According to scalar-relativistic r²SCAN, a two-atom system of uncharged Br and W in free space (lowest electronic state found, classical scattering, repulsive part of the potential, Br projectile on a stationary W target, lab-frame energy) (remark: not checked against measurements) has a S<sub>n</sub>(E = 143 eV) of 298 eV Å², a S<sub>n</sub>(E = 430 eV) of 572 eV Å², a S<sub>n</sub>(E = 1435 eV) of 1070 eV Å² and a S<sub>n</sub>(E = 4304 eV) of 1780 eV Å².
According to rev-vdW-DF2//r²SCAN+rVV10, the reaction Si2H6(g) → Si2H5* + H* (dissociative adsorption) at two neighbouring rebonded atoms at a step's foot (bare Si and bare Si) on Si(001)-(2×1):H surface with SB steps of the rebonded type, bare only at the reaction site (4.73 nm² surface cell) (remark: not checked against measurements) has an adsorption energy prior to reaction, negative for binding of -0.46 eV and an energy change on going from the separated reactants to the product of -2.58 eV.
According to HSE06 on r²SCAN geometries, an In atom (neighbours O at 2.12, 2.14, 2.15 and 2.23 Å; nearest metal Zn at 3.12 Å; 2.04 Å from the defect) with the most spin in its sphere at an O vacancy (charge +1; the missing O was bonded to 2 In and 1 Zn; nearest metals Zn at 2.0 Å, In at 2.0 Å, In at 2.0 Å, In at 3.6 Å and Zn at 3.6 Å) in amorphous In-Zn oxide (In:Zn = 2:1) (remark: not checked against measurements; a learned potential made the glass; the structure isn't a minimum in HSE06; it may ionize in a larger cell; this method's Ga and In couplings were 30 to 70% too small in two measured radicals; the isotropic part lacks core polarization; this form is never the stable one in HSE06) has an isotropic hyperfine parameter a for In-115 of 4328 MHz, a principal hyperfine parameter A<sub>ii</sub> of ¹¹⁵In (smallest in magnitude) of 4233 MHz, a ¹¹⁵In hyperfine interaction along the principal axis of second-strongest coupling of 4237 MHz and a ¹¹⁵In hyperfine interaction along the principal axis of strongest coupling of 4513 MHz.
According to PBE0-D3(BJ) on r²SCAN+rVV10 geometries, the reaction Si-O + NH3 → Si-NH2 + H-O of one molecule with one Si-O bond in bond-switching model of amorphous SiO<sub>2</sub> at normal density (for one 1.64 Å Si–O bond selected for low product energy, attacked Si coordinated by 4 O, leaving O by 2 Si, Si–O–Si angle 143°) (remark: barely checked against measurements; the glass is a bond-switching model; probably about 0.2 eV too low, to judge by coupled cluster on molecules) has an E<sub>TS</sub> (vs. free gas + empty glass) of 0.67 eV and a reaction barrier measured from the molecule's most stable state beside the bond of 1.08 eV.
At the HISS level, a Si dangling bond (backed by three Si, a centre of the Pb family) near the interface of Si(001)/SiO<sub>2</sub> system (at a depth of 1.0 Å in the Si from interface 1) (remark: one site in one model; the same calculation in HSE06 failed its lab check) shows a (0/-1) charge transition level above the Si VBM of 1.10 eV.
According to rev-vdW-DF2, the SiH<sub>3</sub>SiH<sub>2</sub>* → SiH<sub>3</sub>* + SiH<sub>2</sub>* step on Si-terminated RhSi(011), MnP prototype, with b < a < c (remark: not checked against measurements; an adsorbate has partly split) has a ΔE<sub>r</sub> (each adsorbed species calculated separately) of -0.54 eV.
At the ωB97M-V/SMD//B3LYP-D4 level, the third intermediate in the aqueous cleavage of the Si-N bond of SiF2-NH in the ring SiF2NH(SiH2NH)2 (a cluster model of silicon nitride) by water (3 further explicit waters, in pure water, associative path; at this point: adduct) shows a WBI of the Si–N bond to the leaving group of 0.40, a q<sub>IAO</sub>(central Si) of 1.91 e, a net atomic charge of the leaving N from IAO population analysis of -0.95 e and a Si-O WBO (newly formed bond) of 0.72.
According to PBEsol on r²SCAN geometries, Ta substituting for W in tungsten disilicide (WSi<sub>2</sub>) (#139) (chemical potentials bounded by the elemental phases or spontaneous vacancy formation, competing compounds not considered) (remark: not checked against measurements; may not be converged with the cell's size) has a solution energy of Ta under W-rich conditions, relative to bulk Ta of -0.24 eV and a solution energy of Ta under Si-rich conditions, relative to bulk Ta of -1.57 eV.
According to ωB97X-D3(BJ), gaseous POCl3⁺ (doublet, cation of: phosphoryl chloride) has a phosphorus–oxygen distance of 1.573 angstrom, a shortest distance from the central phosphorus atom to a ligand chlorine atom of 1.927 angstrom, a longest P(center)–Cl(ligand) distance of 1.935 angstrom, a smallest ∠(Cl–P–Cl) of 110 deg, a largest angle subtended at P by two Cl atoms of 113 deg and a smallest angle subtended at phosphorus by its chlorine and oxygen neighbours of 99 deg.
According to HSE06 on r²SCAN+rVV10 geometries, the Sr<sub>4</sub>Ti<sub>3</sub>O<sub>10</sub> member of the Ruddlesden-Popper homologous series ((001) film clamped to the lattice of SrVO3, space group Cmce) (remark: not checked against measurements) has a calculated E<sub>g</sub> of 3.6 eV.
According to r2SCAN, an O atom (neighbours Zn at 1.94 Å (which has 4 O), Zn at 1.96 Å (5 O), In at 2.30 Å (5 O); 2.32 Å from the defect) at interstitial H (charge 0; as H on metal; nearest metals Zn at 1.8 Å, Zn at 1.9 Å, Ga at 2.5 Å, Zn at 2.8 Å and Ga at 3.2 Å) in InGaZnO<sub>4</sub> (amorphous, quench rate = 3 K/ps) (remark: a learned potential made the glass; the structure isn't a minimum in HSE06; this form is never the stable one in HSE06) has a ¹⁷O isotropic hyperfine coupling constant of -44.0 MHz, a smallest-magnitude principal component of the oxygen-17 hyperfine interaction of -12.0 MHz, an intermediate-magnitude principal component of the oxygen-17 hyperfine interaction of -13.0 MHz and a ¹⁷O hyperfine tensor eigenvalue of greatest magnitude of -106 MHz.
According to HSE06 on r²SCAN geometries, a Ga atom (bonded to 5 O; 3.48 Å from the defect) at an O vacancy holding two H (charge +2; as one H on metal and a hydroxyl; the missing O was bonded to 1 In and 2 Ga; nearest metals Ga at 1.8 Å, In at 2.1 Å, Ga at 2.2 Å, In at 3.3 Å and Ga at 3.6 Å) in amorphous In-Ga oxide (In:Ga = 1:2) (remark: such values missed their lab check; a learned potential made the glass; the structure isn't a minimum in HSE06) has a ⁷¹Ga QCC (C_Q) of -10.8 MHz.
At the r²SCAN+rVV10 level, the WCl<sub>5</sub> adsorption complex on O-terminated TiN(111), with the O overlayer continuing the N sublattice at 1 ML and one third of its atoms bonded to H (intact molecule, surface coverage 1.08 nm^-2) (remark: not checked against measurements; an idealized termination) shows an adsorption energy, defined as E(adsorbate/surface) − E(surface) − E(free adsorbate) of -1.36 eV.
According to r²SCAN ΔSCF on r²SCAN+rVV10 geometries, a surface Hf atom (bonded to 6 O, and to N of the adsorbate; 3.3 Å below the adsorbate-free surface's top heavy atom) beside intact adsorbed N2O on HfO<sub>2</sub> (amorphous, 6.7 surface OH per nm²) (areal coverage of 0.84 per square nanometer) (remark: its lab check passed, but had no case like this; one small patch, and a learned potential made the glass; less sure for a transition metal in a compound) has a Hf 4f7/2 binding energy shift relative to the substrate peak of 0.32 eV, a ΔBE_initial(Hf 4f7/2) vs. substrate peak of 0.21 eV and a ΔBE_final(Hf 4f7/2) vs. substrate peak of 0.11 eV.
According to r²SCAN+rVV10, rutile TiO2 with 1 Sc for Ti and 1 Sb for Ti in 8 formula units (lowest arrangement found, stress-free, space group C2/m, the ideal rutile cell's axes a ≤ b) (remark: not checked against measurements) has an a of 4.623 angstrom, a cell parameter along the b axis of 4.623 angstrom, a unit cell parameter c of 3.013 angstrom, a volume per f.u. of 32.19 Å³ and a largest cell-angle deviation Δθ<sub>max</sub> from 90° of 0.2 deg.
According to r²SCAN + dilute-defect thermodynamics, Al3Ni (Pnma) (0.2 at.% excess Ni) (remark: this method missed its lab check on diffusion in compounds) has an effective diffusion activation energy, Al vacancy mechanism, c direction, 300 °C, including vacancy formation and migration of 1.70 eV, an apparent activation energy for diffusion parallel to c by the Al interstitial mechanism at 300 °C, formation and migration energies combined of 3.05 eV and an apparent activation energy for diffusion parallel to c by the Ni interstitial mechanism at 300 °C, formation and migration energies combined of 1.73 eV.